Simulation summary

Cm3Os2O10 in P-1, 189Os Mössbauer spectrum
functional: r²SCAN
quadrupolar coupling constant at the Os nucleus: 11.47 mm/s
osmium electric field gradient (Vzz): 16.1 ×10²¹ V/m²
asymmetry parameter η of the Os EFG tensor: 1

Os1 Sc6 Te2 in P-62m, hexagonal, 189Os nuclear gamma resonance (NGR) spectrum
functional: r²SCAN
quadrupolar coupling constant at the Os nucleus: 19.47 mm/s
osmium electric field gradient (Vzz): 27.3 ×10²¹ V/m²
asymmetry parameter η of the Os EFG tensor: 0.00

RbOsO4 in I41/a, 189Os Mössbauer spectrum
functional: r²SCAN
quadrupolar coupling constant at the Os nucleus: -9.96 mm/s
osmium electric field gradient (Vzz): -14.0 ×10²¹ V/m²
asymmetry parameter η of the Os EFG tensor: 0.00

F6 Os1 Rb2 in P-3m1, trigonal, 189Os nuclear gamma resonance (NGR) spectrum
functional: r²SCAN
quadrupolar coupling constant at the Os nucleus: 27.08 mm/s
osmium electric field gradient (Vzz): 38.0 ×10²¹ V/m²
asymmetry parameter η of the Os EFG tensor: 0.20

Cl1 F3 Os1 in P-1, triclinic, 189Os nuclear gamma resonance (NGR) spectrum
functional: r2SCAN+rVV10
quadrupolar coupling constant at the Os nucleus: 34.57 mm/s
osmium electric field gradient (Vzz): 48.5 ×10²¹ V/m²
asymmetry parameter η of the Os EFG tensor: 0.44

Cl8 H2 Na1 Os1 in C2/m, monoclinic, 189Os nuclear gamma resonance (NGR) spectrum
functional: r2SCAN+rVV10
quadrupolar coupling constant at the Os nucleus: -5.20 mm/s
osmium electric field gradient (Vzz): -7.31 ×10²¹ V/m²
asymmetry parameter η of the Os EFG tensor: 0.50

B2 Er1 Os1 in Pnma, orthorhombic, 189Os nuclear gamma resonance (NGR) spectrum
functional: r²SCAN
quadrupolar coupling constant at the Os nucleus: 11.91 mm/s
osmium electric field gradient (Vzz): 16.7 ×10²¹ V/m²
asymmetry parameter η of the Os EFG tensor: 0.71